r²SCAN+rVV10 gives a lone Hf ad-atom on Ir(111) (remark: this method missed its lab check on metal adatoms) an adsorption energy from the free atom (negative if bound) of -8.146 eV.

r²SCAN+rVV10 gives a surface Si atom (bonded to 3 N and H; 0.4 Å below the adsorbate-free surface's top heavy atom) beside intact adsorbed SiH3(NiPr2) on clean (0001) surface of β-Si$_{3}$N$_{4}$ (coverage 0.67 × 10¹⁴ cm⁻²) (remark: the surface is metastable, as it has a lower form; at best metastable, as a reacted form is lower) a shortest bond length Si-N of 1.62 Å, a longest bond length Si-N of 1.78 Å and a bond length Si-H of 1.64 Å.